Calculated properties

La2SnS5 [Pbam, no. 55] was studied in HSE06 + SOC, where its undoped Seebeck coefficient (a, 300 K) equals -100 μV/K and its undoped Seebeck coefficient (a, 600 K) equals 14 μV/K.

Within r²SCAN+rVV10, I-43d Bi4Ge3O12(100) on Cm AlGa3N4(010) [wurtzite (11-20)] is found to have an interface dipole of -0.37 eV.

Within r²SCAN+U shifted to the HSE06 gap, Sr3NiRhO6 [R-3c, no. 167] is found to have a refractive index at 589 nm of 1.12.

Within r²SCAN+rVV10 shifted to the HSE06 gap, RbIBr [I4/mmm, no. 139] is found to have a Abbe number of 5.3.

Zn2OsCl8 [P-1, no. 2] was studied in r²SCAN+rVV10, where its hole density of states mass equals 5.8 m_e, its effective density of valence states at 300 K equals 3.5e+20 per cm³ and its distance to the next valence band of its spin equals 0.33 eV.

MgFeP [Pnma, no. 62] was studied in DFT-r2SCAN, where its Neel temperature equals 844 K, its fastest magnon speed equals 31 km/s and its slowest magnon speed equals 22 km/s.

Sr2CaOsO6 [P21/c] was studied in r²SCAN shifted to the HSE06 gap, where its direct absorption at 589 nm equals 16 per μm.

Within r²SCAN+rVV10, SnAs2Po4 [R-3m, no. 166] is found to have a formation energy with spin-orbit coupling of 0.064 eV/atom.

P-type carriers in Cu2HgGeTe2S2 [Fmm2, no. 42] was studied in HSE06 + SOC, where its highest power factor over relaxation time (with a coefficient of at least 100 microvolt per K, 300 K) equals 7.4 ×10¹⁰ W/(m K² s).

The Pb_Bi defect in La4Bi2O9 [P1, no. 1] (site 1a at 0.62 0.08 0.32, in the growth that favours it most) was studied in r²SCAN with HSE06 band edges (remark: further charges may be stable), where its formation energy with Fermi level in mid gap equals -0.22 eV.

Within r²SCAN + SOC, FeNiPtCu [I-4m2] is found to have an orbital moments (spins along c, Fe) of 0.069 μB, an orbital moments (spins along c, Ni) of 0.011 μB, an orbital moments (spins along c, Pt) of 0.079 μB, an orbital moments (spins along a, Fe) of 0.065 μB, an orbital moments (spins along a, Ni) of 0.025 μB and an orbital moments (spins along a, Pt) of 0.077 μB.

Interstitial O in tetragonal scheelite BiVO4 [I41/a] (in the growth that favours it most) was studied in r²SCAN with HSE06 band edges (remark: further charges may be stable), where its formation energy with Fermi level at valence band top (charge +2) equals 0.96 eV and its formation energy with Fermi level at valence band top (charge -1) equals 4.69 eV.